DFT results

a 2-atom Sb cluster on a free monolayer of MoS2, with one top S in 16 missing, lowest form found, unreacted with the surface by GGA-PBEsol (remark: the same calculation in r2SCAN+rVV10 missed its lab check; the flat form isn't level) -> E_bind per atom, free-atom reference (positive = stable) 2.73 eV
Pd_6/TiN(111)-Ti (clean surface, Ti-terminated), lowest form found, unreacted with the surface by r2SCAN+rVV10 (remark: this method missed its lab check; a larger cell may hold a lower, longer shape; the slab's magnetism may be an artefact) -> E_bind per atom, free-atom reference (positive = stable) 5.25 eV, fragmentation energy into adsorbed clusters of 4 and 2 atoms 0.71 eV, fragmentation energy into adsorbed clusters of 3 and 3 atoms 0.69 eV